Computed values

crystal  system  functional  remark  lower bound of log₁₀(rA/rB) with A = Ru(0001) and B = bare Al2O3 at 150 °C  lower bound of log₁₀(rA/rB) with A = Ru(0001) and B = bare Al2O3 at 250 °C  lower bound of log₁₀(rA/rB) with A = Ru(0001) and B = bare Al2O3 at 350 °C  upper limit of log10 of the precursor uptake rate on Ru(0001) divided by that on the bare Al2O3 surface at 150 °C  upper limit of log10 of the precursor uptake rate on Ru(0001) divided by that on the bare Al2O3 surface at 250 °C  upper limit of log10 of the precursor uptake rate on Ru(0001) divided by that on the bare Al2O3 surface at 350 °C
bare Ru(0001) versus bare amorphous Al2O3  initial uptake of tricarbonyl(2,3-dimethylbutadiene)ruthenium with no inhibitor, precursor at 10 Pa  transition-state theory on r2SCAN+rVV10 (no better than guessing on published processes)  this method missed its lab check on sticking probabilities; first steps on ideal surfaces, not a film's selectivity; one patch of a glass that a learned potential made; the limits are for a further step that takes 1 s or no time; this approach missed its lab check on selectivity; uptake on Ru(0001) may be too high  0.0  0.3  1.0  5.0  6.2  6.1